Computed values

Calculations on Ba2Mg16In (R3m) with r2SCAN yield an energy of formation of -0.10 eV/atom.
Calculations on BaRuPoO₆ (P312) with r2SCAN yield an energy of formation of -1.55 eV/atom.